{"compound": "F-covered AlN(0001) (3 F per 4 topmost Al)", "system": "S atom (bonded to 2 H, and to Al of the surface; donating 2 H bonds to F) of intact adsorbed H2S, at a coverage of 1.00/nm²", "method": "r2SCAN ΔSCF on r2SCAN+rVV10 geometries", "remark": "not checked against measurements; the slab has an unscreened polarization field; a bond of the surface opens", "S 2p3/2 core-level shift with respect to S bound to 2 H atoms in gaseous H₂S [eV]": -0.05, "S 2p3/2 initial-state shift vs. S bound to 2 H in H₂S(g) [eV]": 1.77, "S 2p3/2 final-state shift (screening part only) vs. S bonded to 2 H in H₂S(g) [eV]": -1.82}
{"compound": "(101) surface of α-cristobalite SiO₂ bearing 2.4 trimethylsiloxy and 2.4 OH groups per square nanometer", "system": "S atom (in a molecule with no bond to the surface; bonded to 3 O and C) of intact adsorbed MeSO3H, at a coverage of 0.61/nm²", "method": "r2SCAN ΔSCF on r2SCAN+rVV10 geometries", "remark": "not checked against measurements; one of several forms of this termination", "S 2p3/2 core-level shift (CLS) referenced to S with 3 O and one C as bonded neighbors in the free methanesulfonic acid molecule [eV]": -1.15, "initial-state part of the S 2p3/2 shift (relative to S bonded to 3 O and C in gaseous MeSO3H) [eV]": -0.15, "final-state (screening) part of the S 2p3/2 shift (relative to S bonded to 3 O and C in gaseous MeSO3H) [eV]": -1.00}
{"compound": "bare C54-TiSi2(001)", "system": "S atom (bonded to Si and Ti of the surface) of reacted SO2 (split into 2 × O (on Si and Ti) and S (on Si and Ti)), coverage 0.64 per nm²", "method": "r2SCAN ΔSCF on r2SCAN+rVV10 geometries", "remark": "not checked against measurements; the thin slab distorts; the surface is metastable, as it has a lower form; other products may be lower", "XPS chemical shift of S 2p3/2 vs. S bonded to 2 O in SO₂(g) (adsorbate-free surface work function added) [eV]": -10.27, "sulfur 2p3/2 chemical shift (initial-state part, relative to sulfur bonded to 2 O in SO₂ vapour, after adding the work function of the surface without adsorbates) [eV]": -5.43, "final-state (FS) term of the S 2p3/2 CLS (ref. S bound to 2 O in SO₂ gas, adsorbate-free surface WF added) [eV]": -4.84}
{"compound": "hydroxylated (1-102) surface of α-Al₂O₃ with OH coverages of 4.1 nm⁻² (terminal) and 4.1 nm⁻² (bridging)", "system": "S atom (bonded to H and C, and to Al of the surface; accepting an H bond from O, donating an H bond to O) of intact adsorbed EtSH, at a coverage of 0.82/nm²", "method": "PBEsol ΔSCF on r2SCAN+rVV10 geometries", "remark": "not checked against measurements; at best metastable, as a reacted form is lower", "S 2p3/2 core-electron binding energy shift (ΔCEBE) relative to S bonded to H and C in the free ethanethiol molecule [eV]": -1.41}
{"compound": "clean Ti(0001) surface", "system": "S atom (in C2H5S; bonded to C, and to 4 Ti of the surface) of reacted EtSH (split into C2H5S (on Ti) and H (on Ti)), at a coverage of 0.84/nm²", "method": "PBEsol ΔSCF on r2SCAN+rVV10 geometries", "remark": "not checked against measurements; other products may be lower", "core-level S 2p3/2 binding-energy shift (relative to S bonded to H and C in gaseous EtSH, after adding the adsorbate-free surface's work function) [eV]": -1.92}
{"compound": "bare monoclinic ZrO2(-111)", "system": "S atom (bonded to H and C, and to Zr of the surface; donating an H bond to O) of intact adsorbed BuSH, coverage 0.75 per nm²", "method": "r2SCAN ΔSCF on r2SCAN+rVV10 geometries", "remark": "not checked against measurements; at best metastable, as a reacted form is lower", "core-level S 2p3/2 binding-energy shift (relative to S bonded to H and C in gaseous BuSH) [eV]": -0.73, "initial-state part of the S 2p3/2 shift (relative to S bonded to H and C in gaseous BuSH) [eV]": 0.92, "final-state (screening) part of the S 2p3/2 shift (relative to S bonded to H and C in gaseous BuSH) [eV]": -1.65}